PET-OMat-S (machine-learned potential) predicts that AlYPAs (Pmm2) has a minimum optical phonon frequency ω_min at the Γ point (imaginary modes negative) of 74.31 cm^-1.
Stillinger-Weber (force field) predicts that Cd6SSe2Te3 (Cm) has a minimum optical phonon frequency ω_min at the Γ point (imaginary modes negative) of 56.51 cm^-1.
GFN1-xTB (tight binding) gives ordered GaP0.5As0.5 (P3m1) (-3% biaxial strain parallel to (10-10)) a minimum optical phonon frequency ω_min at the Γ point (imaginary modes negative) of 51.28 cm^-1.
PBE gives K2GeAs2 (Ibam) a minimum optical phonon frequency ω_min at the Γ point (imaginary modes negative) of 60.74 cm^-1.
PBEsol predicts that zircon-type lutetium orthophosphate (I41/amd) has a minimum optical phonon frequency ω_min at the Γ point (imaginary modes negative) of 112.4 cm^-1, a direction-averaged optical dielectric constant of 3.397, a long-wavelength index of refraction (isotropic average) of 1.843 and a Δn (ne − no) of 0.103. Measurements on it find a refractive index of 1.675 (at 589 nm, in the basal plane).
PBE gives ordered Hf0.5Ti0.5O2 (P-4m2) a minimum optical phonon frequency ω_min at the Γ point (imaginary modes negative) of -138.0 cm^-1.
PET-OMAD-S (machine-learned potential) predicts that ordered Cd0.75Zn0.25Se (Pm) has a minimum optical phonon frequency ω_min at the Γ point (imaginary modes negative) of 32.37 cm^-1.
MACE-MPA-0 (machine-learned potential) predicts that Al2NiW (Fm-3m) has a minimum optical phonon frequency ω_min at the Γ point (imaginary modes negative) of 157.5 cm^-1.
rigid-ion Morse (force field) predicts that ordered Mg0.5Zn0.5O (P3m1) ((0001)-plane biaxial strain: +1.5%, cell clamped out of plane) has a minimum optical phonon frequency ω_min at the Γ point (imaginary modes negative) of 142.2 cm^-1.
PBEsol predicts that WTa (Cmmm) (-1.2% biaxial strain parallel to (001)) has a minimum optical phonon frequency ω_min at the Γ point (imaginary modes negative) of 135.2 cm^-1.
PBE gives cubic calcium difluoride a minimum optical phonon frequency ω_min at the Γ point (imaginary modes negative) of 243.8 cm^-1.
PBE+D3(BJ) gives demicheleite-(I) (bismuth sulfide iodide) (uniaxially strained by +3% along [010]) a minimum optical phonon frequency ω_min at the Γ point (imaginary modes negative) of 26.63 cm^-1, a direction-averaged optical dielectric constant of 10.59 and a long-wavelength index of refraction (isotropic average) of 3.254.